Computed values

Within r2SCAN, triclinic Mg16Ti15WO48 in P1, No. 1 (spin polarisation off) is found to have a ΔE_f of -3.15 eV per atom.
perovskite lanthanum rhodate was studied in HSE06, where its ΔE_f equals -2.31 eV per atom.
Within r2SCAN, hexagonal Nb16InPbSi6C8 in P-6, No. 174 is found to have a ΔE_f of -0.55 eV per atom.
Within r2SCAN, hexagonal NdCo3Si2 in P6/mmm, No. 191 is found to have a ΔE_f of -0.51 eV per atom.